{"compound": "antiperovskite Ti3InN", "system": "point defect Y(In), 1 of 8 replaced", "method": "DFT-r2SCAN", "lattice constant a [Å]": 4.200, "mean distance from the doped site to its 12 nearest neighbours [Å]": 3.015, "change in volume per atom [%]": 1.362}
{"compound": "Ta2W3Mo2", "space_group": "C2/m", "method": "WC", "density of states within about 0.4 eV of the Fermi level [states/eV per atom]": 0.461}
{"compound": "monoclinic Ba2BiSbO6", "method": "HISS", "calculated band gap [eV]": 3.38}
{"compound": "Ag3NO3Se", "space_group": "R3c", "system": "Sn substituting for Ag, 1 in 12", "method": "DFT-r2SCAN", "substitution energy [eV]": 0.38}
{"compound": "TiMoC", "space_group": "R3m", "system": "point defect B(C) (site 2 of 2), 1 of 8 replaced", "method": "MACE-MPA-0 (machine-learned potential)", "substitution energy [eV]": 0.66}
{"compound": "Mn2CoSn", "space_group": "F-43m", "method": "DFT (LDA)", "remark": "doubtful", "density of states within about 0.2 eV of the Fermi level [states/eV per atom]": 1.091, "mean Fermi velocity [10⁵ m/s]": 1.009, "spin polarisation near the Fermi level [%]": 85.77, "largest spin moment on one atom [μB]": 2.717}
{"compound": "Ca2PbSnO6 (010) surface", "space_group": "P2_1/c", "system": "5.8 Å thick", "method": "DFT-PBEsol", "ionization energy [eV]": 5.78}
{"compound": "SnGeSSe (100) surface", "space_group": "Pmmn", "system": "4.0 Å thick", "method": "DFT (LDA)", "ionization energy [eV]": 4.99}
{"compound": "K2NaPb2Cl8", "space_group": "P-1", "method": "DFT-r2SCAN", "remark": "doubtful: two programs disagree under PBEsol", "lattice constant c [Å]": 8.761}
{"compound": "HfPd4Al3", "space_group": "R-3m", "system": "point defect Zr(Hf), 1 of 4 replaced", "method": "DFT-HSE06", "substitution energy [eV]": 0.02}
{"compound": "TiSi3O8", "space_group": "P3m1", "method": "DFT-r2SCAN", "volume [Å³ per atom]": 18.6}
{"compound": "NbWS3Se", "space_group": "Pm", "system": "point defect v(Se) (q = 0), 36-atom supercell", "method": "HSE06+D3(BJ)", "density of states within about 0.4 eV of the Fermi level [states/eV per atom]": 0.251}